First-principles data

CsSnS3, (110)-cut slab, film thickness ~7 Å | DFT-LDA | computed minimum direct energy gap 1.891 eV
TlSbTeO6 [P312], (11-20) surface, 5.3 Å film | DFT (PBEsol) | computed minimum direct energy gap 2.211 eV
Ca2HgBr6 [C2/m], 2D slab, thickness of 3 layers | HSE12s+SOC | computed minimum direct energy gap 3.217 eV | hole conductivity effective mass (directional harmonic mean) 1.119 mₑ
Mg2HgS3 [Fdd2] | GW (G₀W₀@PBEsol) | computed minimum direct energy gap 2.735 eV
(010)-oriented Li3Tl2Br5 surface [C2/m], thickness t = 8.3 Å | HISS | computed minimum direct energy gap 4.822 eV
Y2Sc2AlN5 [C2/m] | r2SCAN meta-GGA | computed minimum direct energy gap 1.516 eV
(100)-oriented K2CdSnS4 surface [I-4], thickness t = 18.1 Å | DFT (PBEsol) | computed minimum direct energy gap 1.857 eV
MgPbSSe [P-6m2], (11-20) surface, 9.9 Å film | r2SCAN meta-GGA | computed minimum direct energy gap 1.397 eV
HfSn2PtSe8 [Cm], 2D slab, thickness of 2 layers | HLE17 | computed minimum direct energy gap 1.191 eV
(11-20)-oriented CsAgTeCl6 surface [P312], thickness t = 3.5 Å | DFT-LDA | computed minimum direct energy gap 0.225 eV
(110)-oriented ordered PbS0.2Se0.4Te0.4 surface [I4mm], thickness t = 8.8 Å | GAM | computed minimum direct energy gap 1.036 eV
(001)-oriented Lu2ZrO5 surface [Cmcm], thickness t = 16.1 Å | HSE06 hybrid DFT | computed minimum direct energy gap 4.612 eV
SrLaAsS [R3m] | WC | computed minimum direct energy gap 0.924 eV
(100)-oriented ScAsTe surface [P4/nmm], thickness t = 3.9 Å | HSE12s+SOC | computed minimum direct energy gap 0.718 eV
LiCdBO3 [P-1], (001) surface, 11.0 Å film | HISS+SOC | computed minimum direct energy gap 5.528 eV
Na2HOBr [P21/m] | HISS+SOC | computed minimum direct energy gap 5.327 eV | hole conductivity effective mass (directional harmonic mean) 0.933 mₑ